{"formula": "bare monoclinic WO3(001)", "case": "ordered monolayer of the carboxylic acid C7HF5O2 (R-COOH → RCOO* + H*, R = pentafluorophenyl, H* on a surface anion)", "xc": "r²SCAN+rVV10 on rev-vdW-DF2 geometries", "remark": "this kind of calculation missed its lab check; at one density or more, protons moved, so the layer isn't quite the equation's product", "packing density with the lower energy per molecule (1.84 vs. 3.69) [molecules/nm²]": 1.84}
{"formula": "As vacancy near the HfO2/Ga-terminated GaAs(001) interface", "case": "1.8 Å into the GaAs from interface 1, the upper cation-terminated (001) face of GaAs against HfO2, at a site bonded to 4 Ga", "xc": "TASK", "remark": "one site in one model; one charge is only metastable; the defect moves or rebonds away from this site; includes a wider rearrangement of the stack; not converged with the cell's size; the same calculation in HSE06 missed its lab check", "-2/-3 CTL relative to the GaAs VBM [eV]": -0.10}
{"formula": "TiRu", "sg": "Pm-3m", "case": "vacancy-mediated silver diffusion, on Ti's site, paired with a vacancy of Ti", "xc": "DFT-r2SCAN", "remark": "this method missed its lab check; may not be converged with the cell's size; an upper bound", "extrinsic diffusion activation energy (fixed vacancy concentration) [eV]": 2.86}
{"formula": "pristine (111) facet of Ir", "case": "ordered monolayer of the carboxylic acid C13H23F3O2 (R-COOH → RCOO* + ½ H2, R = 12,12,12-trifluorododecyl), 3.14 molecules per nm², 1 per cell", "xc": "BEEF-vdW on rev-vdW-DF2 geometries", "remark": "not checked against measurements; a thicker slab probably binds a little more strongly", "energy of reaction per attached molecule starting from the unfunctionalised substrate and the gas (negative if downhill) [eV]": -1.36}
{"formula": "amorphous Ga-Zn oxide (Ga:Zn = 1:1)", "case": "Zn atom (bonded to 4 O; 3.80 Å from the defect) at interstitial H (charge +1; as a hydroxyl; nearest metals Ga at 2.4 Å, Ga at 2.5 Å, Ga at 2.6 Å, Zn at 2.9 Å and Zn at 3.1 Å)", "xc": "LAK on r²SCAN geometries", "remark": "such values missed their lab check; a learned potential made the glass; includes a lasting rearrangement of the glass; the sign means little, as η is near 1", "zinc-67 quadrupolar coupling C_Q [MHz]": -12.9}
{"formula": "perovskite superlattice with BaTiO3 and BaZrO3 layered parallel to the (110) plane", "case": "2 and 2 cation planes in turn, stress-free, space group Pma2, pseudocubic axes a ≤ b", "xc": "DFT (LDA)", "remark": "not checked against measurements", "average polar shift of Ti in the a direction [angstrom]": 0.000, "avg. Ti polar shift ∥ b [angstrom]": 0.000, "site-averaged Ti polar displacement δ_c [angstrom]": 0.179}
{"formula": "amorphous In-Ga mixed oxide with a molar In-to-Ga ratio of 1:5", "case": "Ga atom (bonded to 4 O; 2.53 Å from the defect) at interstitial H (charge +1; as a hydroxyl; nearest metals Ga at 2.4 Å, Ga at 2.5 Å, Ga at 2.7 Å, Ga at 2.7 Å and In at 3.5 Å)", "xc": "LAK on r²SCAN geometries", "remark": "such values missed their lab check; a learned potential made the glass; includes a lasting rearrangement of the glass", "C_Q (e²qQ/h) of ⁷¹Ga [MHz]": -27.5}
{"formula": "Si3H8* dissociation to SiH3SiH2SiH2* + H* over Si-precovered, Si-terminated NbSi2(10-12) (13.7 adatoms/nm²)", "case": "1.53 nm² cell", "xc": "rev-vdW-DF2", "remark": "this method missed its lab check on clean surfaces' barriers; the layer has a lower arrangement that the search missed", "activation energy from the adsorbed reactant [eV]": 0.70, "reverse activation energy relative to the separately adsorbed products [eV]": 1.59, "E_TS − E(gas-phase reactant) [eV]": 0.10}